[r²SCAN] B₂CaSe₄ (space group Cccm, #66) (remark: doubtful): orientationally averaged effective hole mass (harmonic average) = 0.532 m_e
[HSE] Al₃GaP₆Sc₂ (space group P31m, #157): enthalpy of formation = -0.78 eV/atom
[BEEF-vdW] SrN3F (space group P21/m): enthalpy of formation = -1.34 eV/atom
[GGA-PBEsol] AuNiPdSn (space group P3m1, #156): (ρλ)_avg over directions = 12.10 10⁻¹⁶ Ω m², basal-plane resistivity scaling figure of merit (ρ0λ) = 11.22 10⁻¹⁶ Ω m², bulk resistivity × MFP, c direction = 14.35 10⁻¹⁶ Ω m², ν (Hill average) = 0.447
[GGA-PBEsol] AsBiO₆Sr (space group P312, #149), +2.4% biaxial strain in (0001), no Poisson relaxation: calculated band gap = 1.28 eV
[MACE-MPA-0 (machine-learned potential)] ordered Sn₀.₆Ge₀.₂Si₀.₂ (space group R3m, #160): enthalpy of formation = 0.10 eV/atom
[HSE] GePbSe₂Sn₂Te₂ (space group Pm, #6), -0.8% biaxial strain parallel to (001): calculated band gap = 0.44 eV
[r2SCAN+D3(BJ)] La₂Mg (space group Cmcm, #63), +1% biaxial strain parallel to (001): DOS within ~0.2 eV of EF = 1.109 states/eV per atom